Computed values

compound	symmetry	system	method	remark	result
RbBrI6	R-3m	-	PBEsol	-	lowest optical phonon at the zone centre (negative if imaginary) -35.67 cm⁻¹; onset of strong absorption (10 per μm) 1.419 eV; refractive index at 193 nm 2.221; extinction coefficient at 193 nm 0.977
BiMoN3	Ama2	+1% uniaxial strain along [100]	r²SCAN	-	volume 15.7 Å³/atom
Cd2HgZnS4	Pm	-3% biaxial strain in the (001) plane	PBEsol	-	volume 22.8 Å³/atom
NbMoC2	P-6m2	-	r2SCAN+D3(BJ)-ATM	-	density of states within about 0.4 eV of the Fermi level 0.494 states/eV per atom; energy relative to the P-62m order -11.63 meV/atom
TaRhCoCu	F-43m	-	HSE06	without LO-TO splitting	top optical phonon 231 cm-1
SrAg2IrF8	P2/m	-	r²SCAN	-	density of states within about 0.4 eV of the Fermi level 0.397 states/eV per atom; spin polarisation near the Fermi level -47.31 %; largest spin moment on one atom 0.540 μB
ordered FeNi6Al0.5Ga0.5	I4/mmm	-	PET-OMat-S (machine-learned potential)	-	energy of formation -0.22 eV/atom
PbMgSe2	Pmmn	-	r²SCAN	-	calculated band gap 1.29 eV
KNaMnH6	P4/nmm	-	AM05	doubtful: it includes the strain energy of another functional's geometry	energy relative to the F-43m order -10.59 meV/atom
MoAu4	C2/m	+2% biaxial strain in the (010) plane	EAM (force field)	-	volume 17.3 Å³/atom
PbGa2Se2Te2	Cccm	-	HISS	-	calculated smallest direct gap 2.267 eV; hole mass (harmonic mean over directions) 0.465 m_e
Zn2SbTi3O8	R-3m	+2% biaxial strain in the (10-10) plane	HSE06	-	density of states within about 0.4 eV of the Fermi level 0.198 states/eV per atom